Task: estimate the r2SCAN molecular dynamics result for the recoil ejection of HfCl4 from the surface of amorphous HfO2 with 6.7 OH per nm², then modified (OH replaced by Cl: 6.7 per nm²) (kick along the outward normal to the group HfCl4 as a whole with ligands that it shared with its neighbours, which has 2 Hf-O and 4 Cl-Hf bonds to the surface and whose Hf lies 2.37 Å below the highest atom, 1.19 nm² cell at 0 K, one trajectory after a recoil of 11.8 eV) (remark: a learned potential made the glass).
Answer: max. HfCl4 restoring force 6.61 eV/Å, outward normal displacement Δz of HfCl4 at the force maximum 0.72 angstrom, θ of ejected HfCl4 (from the normal, on clearing the surface) 19 degrees, lateral center-of-mass kinetic energy of HfCl4 upon detachment from the surface 0.07 eV, KE_rot + KE_vib of HfCl4 as it clears the surface 1.50 eV and Ek(slab) when the HfCl4 gets clear of the surface 1.30 eV